Formula & Space group & experiment & Method & Remark & Computed bandgap energy [eV] \\
\hline
SrAg$_{2}$SnS$_{4}$ & I222 & - & HSE06 with spin-orbit coupling & - & 1.11 \\
Sr$_{23}$CuHf$_{4}$O$_{32}$ & Cm & - & r2SCAN0 & - & 4.17 \\
Pt2S3 & C2/m & - & G0W0 with spin-orbit coupling & - & 0.45 \\
Ba8Pt5 & Amm2 & - & r2SCAN+rVV10 & - & 0.00 \\
Mn$_{4}$Fe$_{2}$Ga$_{3}$ & I4/mmm & - & DFT-r2SCAN & - & 0.00 \\
Ag$_{8}$GaAs$_{7}$Se$_{16}$ & P$\bar{1}$ & - & r2SCANh & - & 1.09 \\
Ca$_{2}$BeAsP & C2/m & - & DFT-HSE06 & - & 1.32 \\
MnH2P2O7 & C2/c & - & r2SCAN+U & - & 4.72 \\
K$_{4}$Na$_{2}$Si$_{6}$O$_{15}$ & C2/c & - & DFT-HSE06 & - & 5.99 \\
gallium monotelluride & R3m & GaTe (C2/m): band gap = 1.66 eV (298 K) & HSE06+D3 & - & 0.63 \\
Li3Ba2TaN4 & C2/c & - & DFT-HSE06 & - & 3.41 \\
Nd$_{5}$Co$_{2}$O$_{12}$ & C2/m & - & DFT-r2SCAN & 4f levels left out & 0.00 \\
LaP5 & P21/m & - & DFT-HSE06 & - & 0.44 \\
SnSb2Te4 & R-3m & - & r2SCAN+rVV10 & - & 0.38 \\
RuIn$_{32}$As$_{7}$P$_{24}$ & P1 & - & r2SCAN+rVV10 & - & 0.59 \\
corundum-type Mg4Ta2O9 & P-3c1 & - & QSGW & - & 8.22 \\
ordered Sr$_{0.9375}$Ca$_{0.0625}$Sc$_{2}$O$_{4}$ & Fmm2 & - & DFT-HSE06 & - & 4.47 \\
27R-carborundum & R3m & SiC (4H, P63mc): band gap = 3.26 eV (below 5 K) & DD-RSH-CAM & - & 3.14 \\
Rh$_{2}$Te$_{3}$ & R$\bar{3}$c & - & DFT-r2SCAN & - & 0.00 \\
Au$_{5}$GeO$_{4}$ & P2$_{1}$/c & - & evGW0 & - & 0.87 \\
Au$_{5}$Sn$_{4}$ & I4/m & - & r2SCAN+rVV10 & - & 0.00 \\
PbMnO3 & C2/c & - & DFT-r2SCAN & - & 1.44 \\
Al2SeS2 & I41md & - & G0W0 with spin-orbit coupling & - & 4.68 \\
Sr$_{3}$Ga$_{2}$N$_{4}$ & C2/c & - & DFT-HSE06 & - & 2.77 \\
Cu$_{2}$CdSnSe$_{3}$S & Cm & - & DFT-r2SCAN & - & 0.07 \\
TiV$_{3}$Al$_{2}$C$_{2}$ & P3m1 & - & DFT-r2SCAN & - & 0.00 \\
CdGaSbS & Pca2$_{1}$ & - & HSE06+D3 & - & 1.55 \\
Ga$_{7}$Sn$_{8}$MoF$_{40}$ & P$\bar{1}$ & - & DFT-HSE06 & - & 3.52 \\
CuPt-ordered GaAlAs2 & R3m & - & G0W0 with spin-orbit coupling & - & 1.88 \\
NaPaO$_{3}$ & Pnma & - & DFT-HSE06 & - & 5.10 \\
double perovskite Sr2AlTaO6 & Fm-3m & - & DFT-r2SCAN & - & 4.18 \\
Au$_{2}$SnTeS$_{2}$ & Imm2 & - & DFT-HSE06 & - & 0.95 \\